Computed values

NiAu4Cu5 (space group P4/mmm), (101) surface, 11.0 Å film by MACE-MPA-0 (machine-learned potential) -> surface energy 1.15 J/m2